Calculations on the surface reaction Ir(CH<sub>2</sub>CHCH<sub>2</sub>)(CO)<sub>3</sub>(ads) + O(ads) → Ir(CH<sub>2</sub>CHCH)(CO)<sub>3</sub>(ads) + OH(ads) on Ir(111) bearing 7.4 preadsorbed O per nm² (1.61 nm² cell) with harmonic transition-state theory on optB88-vdW//rev-vdW-DF2 (remark: the same calculation in rev-vdW-DF2 missed its lab check on clean surfaces' barriers; a ligand is bound by another atom than usual; an adsorbed state may be short-lived; the barrier may be far too high, as the path may not begin at the reactant's lowest pose; may be too fast, as any rise to the separated fragments isn't counted) yield a log10 of the forward rate constant in s⁻¹ (200 °C, per site at unit coverages) of -2.2, a log10 of the forward rate constant in s⁻¹ (300 °C, per site at unit coverages) of 0.6 and a log10 of the forward rate constant in s⁻¹ (400 °C, per site at unit coverages) of 2.6. Calculations on the reaction iPr-amd* → CH3CH(CH3)NC(CH3)NC(CH3)CH3* + H* on Al-terminated NiAl(100) (iPr-amd: N,N'-diisopropylacetamidinate) with harmonic transition-state theory on rev-vdW-DF2 (remark: this method missed its lab check on barriers) yield a log10 of the forward rate constant in s⁻¹ (200 °C) of 6.8, a log10 of the forward rate constant in s⁻¹ (300 °C) of 7.6, a log10 of the forward rate constant in s⁻¹ (400 °C) of 8.2 and a log10 of the backward rate constant in s⁻¹ (300 °C, per site at unit coverages) of 5.3. Calculations on the reaction Rh(EtCp)(cod)* → Rh(EtCp)* + cod* on Rh(111) precovered with 1.3 (EtCp) per nm² (1.57 nm² cell, cod: 1,5-cyclooctadiene) with harmonic transition-state theory on rev-vdW-DF2 (remark: this method missed its lab check on clean surfaces' barriers; DFT didn't follow the whole path; may be too fast, as any rise to the separated fragments isn't counted) yield a log10 of the forward rate constant in s⁻¹ (200 °C) of -1.5, a log10 of the forward rate constant in s⁻¹ (300 °C) of 1.1 and a log10 of the forward rate constant in s⁻¹ (400 °C) of 3.0. Calculations on the reaction SiHCH2CHCH2* → SiCH2CHCH2* + H* on Ni/Si-terminated NiSi(010) (axes b < a < c) with harmonic transition-state theory on optB88-vdW//rev-vdW-DF2 (remark: the same calculation in rev-vdW-DF2 missed its lab check on barriers) yield a log10 of the forward rate constant in s⁻¹ (200 °C) of 6.9, a log10 of the forward rate constant in s⁻¹ (300 °C) of 8.0, a log10 of the forward rate constant in s⁻¹ (400 °C) of 8.8 and a log10 of the backward rate constant in s⁻¹ (300 °C, per site at unit coverages) of 8.3. With harmonic transition-state theory on optB88-vdW//rev-vdW-DF2, we obtain for the reaction Al(N(CH3)2)3* → Al(N(CH3)2)2* + N(CH3)2* on Al-terminated θ-CuAl2(001) precovered with 15.9 Al per nm² (1.83 nm² cell) (remark: the same calculation in rev-vdW-DF2 missed its lab check on clean surfaces' barriers; an adsorbed state may be short-lived; the surface itself rearranges; may be too fast, as any rise to the separated fragments isn't counted) a log10 of the forward rate constant in s⁻¹ (200 °C) of 5.7, a log10 of the forward rate constant in s⁻¹ (300 °C) of 7.0 and a log10 of the forward rate constant in s⁻¹ (400 °C) of 8.0. Calculations on CH<sub>3</sub>CCHCCH(ads) → CH<sub>3</sub>CCHC(ads) + CH(ads) on Ni<sub>2</sub>Al<sub>3</sub>(10-11) with Al termination with harmonic transition-state theory on rev-vdW-DF2 (remark: this method missed its lab check on barriers) yield a log10 of the forward rate constant in s⁻¹ (200 °C) of -1.4, a log10 of the forward rate constant in s⁻¹ (300 °C) of 1.2, a log10 of the forward rate constant in s⁻¹ (400 °C) of 3.1 and a log10 of the backward rate constant in s⁻¹ (300 °C, per site at unit coverages) of -7.5. With harmonic transition-state theory on optB88-vdW//rev-vdW-DF2, we obtain for C<sub>2</sub>H<sub>5</sub> loss from surface-bound Zn(C<sub>2</sub>H<sub>5</sub>)(acac), Zn(C<sub>2</sub>H<sub>5</sub>)(acac)* -> Zn(acac)* + C<sub>2</sub>H<sub>5</sub>*, on Co(0001) (acac: acetylacetonate) (remark: the same calculation in rev-vdW-DF2 missed its lab check on barriers; a bond is so stretched that an adsorbate may be little more than its pieces) a log10 of the forward rate constant in s⁻¹ (200 °C) of 10.8, a log10 of the forward rate constant in s⁻¹ (300 °C) of 11.2 and a log10 of the forward rate constant in s⁻¹ (400 °C) of 11.5. With harmonic transition-state theory on rev-vdW-DF2, we obtain for the reaction Co(acac)2* → Co(CH3C(O)CHC(CH2)O)(acac)* + H* on Co/Si-terminated CoSi(100) precovered with 2.6 N(CH3)2 per nm² (1.56 nm² cell, acac: acetylacetonate) (remark: this method missed its lab check on clean surfaces' barriers; may be too fast, as any rise to the separated fragments isn't counted) a log10 of the forward rate constant in s⁻¹ (200 °C) of 3.7, a log10 of the forward rate constant in s⁻¹ (300 °C) of 5.1, a log10 of the forward rate constant in s⁻¹ (400 °C) of 6.0 and a log10 of the reaction probability per collision from the gas (300 °C, if the layer doesn't block it) of -3.4. Calculations on the reaction Mo(CH2CHCHCH2)3* → Mo(CH2CHCHCH2)2* + CH2CHCHCH2* on Mo(110) with harmonic transition-state theory on optB88-vdW//rev-vdW-DF2 (remark: the same calculation in rev-vdW-DF2 missed its lab check on barriers; the barrier may be far too high, as the path may not begin at the reactant's lowest pose; no saddle, as the path falls straight to the products) yield a log10 of the forward rate constant in s⁻¹ (200 °C) of -0.7, a log10 of the forward rate constant in s⁻¹ (300 °C) of 1.6 and a log10 of the forward rate constant in s⁻¹ (400 °C) of 3.2. Calculations on the CF<sub>2</sub>C(O)CHC(CF)O* → CC(O)CHC(CF<sub>2</sub>)O* + F* step on the (001) face of Al/Cu-terminated η2-CuAl, indexed with b < c < a with harmonic transition-state theory on RPBE//rev-vdW-DF2 yield a log10 of the forward rate constant in s⁻¹ (200 °C) of 9.2, a log10 of the forward rate constant in s⁻¹ (300 °C) of 9.9, a log10 of the forward rate constant in s⁻¹ (400 °C) of 10.4 and a log10 of the backward rate constant in s⁻¹ (300 °C, per site at unit coverages) of -14.9. Calculations on the reaction Ti(CH3)(Cp)* → Ti(Cp)* + CH3* on Si/Ti-terminated Ti5Si3(0001) with harmonic transition-state theory on RPBE//rev-vdW-DF2 (remark: the program warned about an electronic state) yield a log10 of the forward rate constant in s⁻¹ (200 °C) of 9.9, a log10 of the forward rate constant in s⁻¹ (300 °C) of 10.5, a log10 of the forward rate constant in s⁻¹ (400 °C) of 11.0 and a log10 of the backward rate constant in s⁻¹ (300 °C, per site at unit coverages) of -0.6. With harmonic transition-state theory on optB88-vdW//rev-vdW-DF2, we obtain for the reaction Hf(HCl)(NH2)Cp2Cl* → Hf(NH2)Cp2Cl* + HCl* on Hf/N-terminated HfN(100) (remark: the same calculation in rev-vdW-DF2 missed its lab check on barriers; an adsorbate's ring lies on the surface, and has nearly left its metal; only an estimate, as no saddle converged; a reactant or product has no intact minimum; further bonds break past the saddle) a log10 of the forward rate constant in s⁻¹ (200 °C) of 11.7, a log10 of the forward rate constant in s⁻¹ (300 °C) of 11.7 and a log10 of the forward rate constant in s⁻¹ (400 °C) of 11.8. Calculations on the reaction H2* → 2 H* on Ru(10-15) precovered with 3.0 tmm per nm² (1.35 nm² cell, tmm: trimethylenemethane) with harmonic transition-state theory on r2SCAN+rVV10//rev-vdW-DF2 (remark: the same calculation in rev-vdW-DF2 missed its lab check on clean surfaces' barriers; the search may have missed a lower arrangement of the layer; no saddle was found on the path) yield a log10 of the forward rate constant in s⁻¹ (200 °C) of 12.8, a log10 of the forward rate constant in s⁻¹ (300 °C) of 13.0, a log10 of the forward rate constant in s⁻¹ (400 °C) of 13.1, a log10 of the backward rate constant in s⁻¹ (300 °C, per site at unit coverages) of 7.8 and a log10 of the reaction probability per collision from the gas (300 °C, if the layer doesn't block it) of 0.0. With harmonic transition-state theory on RPBE//rev-vdW-DF2, we obtain for Ta(CH<sub>3</sub>)<sub>2</sub>(NH)* → Ta(CH<sub>3</sub>)<sub>2</sub>* + NH* on TaN(10-11) (ε phase, N-term.) (remark: the saddle has no imaginary mode on a rigid slab) a log10 of the forward rate constant in s⁻¹ (200 °C) of 1.7, a log10 of the forward rate constant in s⁻¹ (300 °C) of 3.6, a log10 of the forward rate constant in s⁻¹ (400 °C) of 4.9 and a log10 of the backward rate constant in s⁻¹ (300 °C, per site at unit coverages) of 7.5. Calculations on the elementary step *MoOI<sub>4</sub> → *MoOI<sub>3</sub> + *I on tetragonal-phase MoSi<sub>2</sub>(110) with mixed Mo/Si termination with harmonic transition-state theory on rev-vdW-DF2 (remark: this method missed its lab check on barriers) yield a log10 of the forward rate constant in s⁻¹ (200 °C) of 10.7, a log10 of the forward rate constant in s⁻¹ (300 °C) of 11.0, a log10 of the forward rate constant in s⁻¹ (400 °C) of 11.3, a log10 of the backward rate constant in s⁻¹ (300 °C, per site at unit coverages) of 5.8 and a log10 of the reaction probability per collision from the gas (300 °C) of 0.0. Calculations on the reaction CHNH2* → CNH2* + H* on Al/Ru-terminated RuAl(110) with harmonic transition-state theory on optB88-vdW//rev-vdW-DF2 (remark: the same calculation in rev-vdW-DF2 missed its lab check on barriers) yield a log10 of the forward rate constant in s⁻¹ (200 °C) of 9.7, a log10 of the forward rate constant in s⁻¹ (300 °C) of 10.3, a log10 of the forward rate constant in s⁻¹ (400 °C) of 10.8 and a log10 of the backward rate constant in s⁻¹ (300 °C, per site at unit coverages) of 2.5. Calculations on the elementary step SiCl<sub>2</sub>OC(CH<sub>3</sub>)(CHC(CH<sub>3</sub>)(O))* → SiClOC(CH<sub>3</sub>)(CHC(CH<sub>3</sub>)(O))* + Cl* over the Co/Si-terminated CoSi<sub>2</sub>(110) slab with harmonic transition-state theory on r2SCAN+rVV10//rev-vdW-DF2 (remark: the same calculation in rev-vdW-DF2 missed its lab check on barriers) yield a log10 of the forward rate constant in s⁻¹ (200 °C) of 9.6, a log10 of the forward rate constant in s⁻¹ (300 °C) of 10.2, a log10 of the forward rate constant in s⁻¹ (400 °C) of 10.6 and a log10 of the backward rate constant in s⁻¹ (300 °C, per site at unit coverages) of 9.9. Calculations on dissociation of adsorbed cyclo[CH(SiCl<sub>3</sub>)CHCHCHCH] into adsorbed cyclo[CH(SiCl<sub>2</sub>)CHCHCHCH] and adsorbed Cl on the Si/Ti-terminated C54-TiSi<sub>2</sub>(131) slab (axis convention a < b < c) with harmonic transition-state theory on optB88-vdW//rev-vdW-DF2 (remark: the same calculation in rev-vdW-DF2 missed its lab check on barriers) yield a log10 of the forward rate constant in s⁻¹ (200 °C) of 7.6, a log10 of the forward rate constant in s⁻¹ (300 °C) of 8.4, a log10 of the forward rate constant in s⁻¹ (400 °C) of 9.0, a log10 of the backward rate constant in s⁻¹ (300 °C, per site at unit coverages) of -10.0 and a log10 of the reaction probability per collision from the gas (300 °C) of 0.0. With harmonic transition-state theory on RPBE//rev-vdW-DF2, we obtain for the surface reaction CCHCH<sub>2</sub>CHCCH<sub>2</sub>CH<sub>2</sub>CO_ads → CCHCH<sub>2</sub>CHCCHCH<sub>2</sub>CO_ads + H_ads on single-crystal Pt(111) a log10 of the forward rate constant in s⁻¹ (200 °C) of 2.6, a log10 of the forward rate constant in s⁻¹ (300 °C) of 4.5, a log10 of the forward rate constant in s⁻¹ (400 °C) of 5.8 and a log10 of the backward rate constant in s⁻¹ (300 °C, per site at unit coverages) of 4.4.